DFT results

The band of the Si-N stretch of NH2 bonded to Si (3 modes per cell) at the reacting site before the step N-H* + HfCp(NMe2)3 → N-Hf(C5H5)(NMe2)2* + HNMe2 on β-Si3N4(0001) with surface densities of 6.0 nm⁻² for NH2 and 6.0 nm⁻² for NH (supercell cross-section 1.5 nm²) was studied in r2SCAN+rVV10 (remark: such values missed their lab check in r2SCAN+rVV10), where its harmonic vibrational frequency of the band's lowest mode equals 833 cm⁻¹, its highest harmonic frequency in the band equals 846 cm⁻¹, its ω_harm for an E-field along the surface normal equals 846 cm⁻¹ and its harmonic wavenumber ν̃ probed by an in-plane electric field equals 833 cm⁻¹.
The band of the Si-N stretch of NH2 bonded to Si (4 modes per cell) on Si(100)-(2×1) with 0.5 ML NH2 and 0.5 ML H (one of each on every dimer, NH2 all on one side of the row) (supercell cross-section 1.2 nm²) was studied in r2SCAN+rVV10, where its harmonic vibrational frequency of the band's lowest mode equals 794 cm⁻¹ and its highest harmonic frequency in the band equals 816 cm⁻¹.
Within r2SCAN+rVV10, the band of the Si-O stretch of OH bonded to Si (mixed with the bend of OH bonded to Si; motion of the slab's own bonds; 6 modes per cell) at the reacting site before the step O-H* + SiMe3(NC4H8) → O-SiMe2(NC4H8)* + CH4 on α-cristobalite SiO2(101) with 4.9 single silanols per nm² (1.6 nm² cell) (remark: such values missed their lab check in r2SCAN+rVV10) is found to have a harmonic vibrational frequency of the band's lowest mode of 890 cm⁻¹, a highest harmonic frequency in the band of 957 cm⁻¹, an ω_harm for an E-field along the surface normal of 924 cm⁻¹ and a harmonic wavenumber ν̃ probed by an in-plane electric field of 911 cm⁻¹.
Within r2SCAN+rVV10, the band of the bend of OH bonded to two Hf (the 3rd highest in wavenumber of 3 such; 3 modes per cell) at the reacting site before the step O-H* + O-HfCl3* → (O)2HfCl2* + HCl (earlier: HfCl4 binds at O-H and loses Cl as HCl; one surface proton had also moved) on hydroxylated (001) surface of monoclinic HfO2 with 7.6 bridging OH groups per nm² (supercell cross-section 1.1 nm²) (remark: such values missed their lab check in r2SCAN+rVV10) is found to have a harmonic vibrational frequency of the band's lowest mode of 750 cm⁻¹ and a highest harmonic frequency in the band of 761 cm⁻¹.
The band of the bend of NH bonded to three Al (4 modes per cell) at the reacting site before the step N-H* + HfCl4 → N-HfCl3* + HCl on AlN(10-10) with NH2 and H coadsorbed one per site on all first-layer Al and N atoms respectively (supercell cross-section 0.9 nm²) was studied in r2SCAN+rVV10, where its harmonic vibrational frequency of the band's lowest mode equals 942 cm⁻¹ and its highest harmonic frequency in the band equals 1007 cm⁻¹.
The band of the antisymmetric C-H stretch of CH3 bonded to Ir (2 modes per cell) at the reacting site after the step SiMe3* → SiMe2* + Me* (earlier: SiMe3(NMe2) dissociates at its bond to NMe2) on bare Ir(111) surface (supercell cross-section 1.0 nm²) was studied in r2SCAN+rVV10 (remark: such values missed their lab check in r2SCAN+rVV10; the product may have lower forms), where its harmonic vibrational frequency of the band's lowest mode equals 3087 cm⁻¹ and its highest harmonic frequency in the band equals 3099 cm⁻¹.
The band of the antisymmetric deformation of CH3 bonded to Ru and Si (the lower in wavenumber of 2 such; 2 modes per cell) at the reacting site before the step SiMe3* → SiMe2* + Me* (earlier: SiMe3(NMe2) dissociates at its bond to NMe2) on bare Ru(0001) (1.0 nm² cell) was studied in r2SCAN+rVV10 (remark: such values missed their lab check in r2SCAN+rVV10), where its harmonic vibrational frequency of the band's lowest mode equals 1315 cm⁻¹ and its highest harmonic frequency in the band equals 1331 cm⁻¹.
The band of the umbrella of CH3 bonded to N (mixed with the antisymmetric deformation of CH3 bonded to N; antisymmetric deformation of CH3 bonded to Si; 2 modes per cell) at the reacting site after the step SiMe3(NMe2) → SiMe3* + NMe2* on (-111)-oriented monoclinic ZrO2 with a bare surface (supercell cross-section 1.3 nm²) was studied in r2SCAN+rVV10 (remark: such values missed their lab check in r2SCAN+rVV10; the product may have lower forms), where its harmonic vibrational frequency of the band's lowest mode equals 1424 cm⁻¹ and its highest harmonic frequency in the band equals 1449 cm⁻¹.